PET-OMat-S (machine-learned potential) predicts that Ni substituting for Pd in Pt5PdSi3 (space group C2) (1 in 4) has a substitution energy of 0.41 eV.
MACE-MPA-0 (machine-learned potential) predicts that gallium replacing aluminum in cubic Laves phase YAl2 (1-in-16 replacement) has a substitution energy of -0.10 eV.
SevenNet-0 (machine-learned potential) gives gallium replacing germanium (site 1 of 2) in monoclinic GeSi2N4 (space group Pm) (1-in-4 replacement) a substitution energy of 0.60 eV.
PET-OMat-S (machine-learned potential) predicts that lithium replacing silver in B1 AgCl (1-in-16 replacement) has a substitution energy of -2.64 eV.
GGA-PBE gives As substituting for S (next to 6 Mg) in Cd4Mg2S3Se3 (space group P-3m1) (1 in 9) (remark: doubtful) a substitution energy of 2.71 eV.
GGA-PBE predicts that bismuth replacing germanium in tetragonal ScTaGe2Te2 (space group P4mm) (1-in-8 replacement) (remark: doubtful: it includes the strain energy of another functional's geometry) has a substitution energy of 1.12 eV.
GGA-PBE predicts that indium replacing tin in orthorhombic HfSnO4 (space group Pmn21) (1-in-4 replacement) has a substitution energy of 2.12 eV.
PBE+D3(BJ) predicts that bismuth replacing tellurium in trigonal Sn2S2SeTe (space group P3m1) (biaxially strained by -0.75% in the ordered crystal's own (0001) plane, 1 out of 4) has a substitution energy of -0.07 eV.
MACE-MPA-0 (machine-learned potential) gives zinc replacing aluminum (site 1 of 3) in trigonal InAl3N4 (space group P3m1) (1-in-12 replacement) a substitution energy of 3.51 eV.
optB86b-vdW gives Br substituting for Te in SnSiTe (space group P4/nmm) (1 in 8) (remark: doubtful: it includes the strain energy of another functional's geometry) a substitution energy of -1.16 eV.
SevenNet-0 (machine-learned potential) predicts that Bi substituting for Sb (site 2 of 2) in GeSb2Se2Te2 (space group R3m) (1 in 8) (remark: doubtful: it includes the strain energy of another functional's geometry) has a substitution energy of -0.33 eV.
PET-OMat-S+D3(BJ) (machine-learned potential) predicts that silicon replacing indium (site 1 of 2) in rhombohedral InSe (1-in-14 replacement) has a substitution energy of 0.98 eV.
MACE-MPA-0 (machine-learned potential) gives yttrium replacing zirconium (site 2 of 2) in tetragonal HfZr3O8 (space group P-4m2) (1-in-12 replacement) a substitution energy of 1.04 eV.
r²SCAN predicts that aluminum replacing tin (site 2 of 2) in orthorhombic Ag3Zn3Sn2 (space group Pmm2) (1-in-8 replacement) (remark: doubtful) has a substitution energy of -0.32 eV.
GGA-PBEsol predicts that silver replacing magnesium (site 1 of 2) in hexagonal MgS (space group P63mc) (1-in-16 replacement) has a substitution energy of 3.77 eV.
r2SCAN+rVV10 gives vanadium replacing tungsten in hexagonal WSi2 (space group P6222) (1-in-9 replacement) (remark: doubtful) a substitution energy of -0.95 eV.
rVV10 gives phosphorus replacing sulfur (site 1 of 7) in trigonal W2Mo2S7Te (space group P3m1) (1-in-21 replacement) a substitution energy of 1.62 eV.
r²SCAN predicts that vanadium replacing silicon (site 2 of 2) in trigonal ZrSiC2 (space group P3m1) (1-in-8 replacement) has a substitution energy of 0.57 eV.
MACE-MPA-0+D3(BJ) (machine-learned potential) predicts that C substituting for N (site 2 of 6) in InGaN2 (space group P3m1) (1 in 18) has a substitution energy of 2.49 eV.
PBE+D3 gives tellurium replacing iodine in hexagonal CsBa2PI2 (space group P-6m2) (1-in-8 replacement) (remark: doubtful: it includes the strain energy of another functional's geometry) a substitution energy of 1.58 eV.
GGA-PBEsol gives W substituting for Mo in wulfenite (PbMoO4) (space group I41/a) (1 in 4) a substitution energy of -0.58 eV.
PBEsol+D3 gives antimony replacing sulfur in alpha-HgS (1-in-12 replacement) (remark: doubtful: it includes the strain energy of another functional's geometry) a substitution energy of 1.59 eV.
PET-OMAD-S (machine-learned potential) gives zinc replacing lithium (site 4 of 6) in hexagonal Li11Mg (space group P-6m2) (1-in-44 replacement) a substitution energy of -0.15 eV.
GGA-PBEsol predicts that nitrogen replacing selenium (site 1 of 3) in orthorhombic MgCdSSe (space group Pmm2) (1-in-6 replacement) has a substitution energy of 2.94 eV.